First-principles data

1. Na2CuAs (110) (Cmcm, #63): r2SCAN+rVV10 surface energy 0.6 J/m²
2. Sc5S6 (C2/m), wavelength: 633, thickness: 10: PBEsol least plasma energy over polarisations 4.00 eV, ratio of the second-greatest to the greatest of the three principal plasma energies 0.87, width of the clear window above the lowest plasmon 0.22 eV, reflectance at 633 nm 7 %, plasmonic quality −ε1/ε2 at 633 nm 0.00, lightness L* 44
3. BaGd2O4 (Pnma): HSE06, on the structure from r2SCAN, of the electrons alone, at long wavelengths birefringence 0.037, refractive index 1.987
4. AgCu2AsTe4 (I-4, #82): r2SCAN+rVV10 magnetic moment 0.0 μB per atom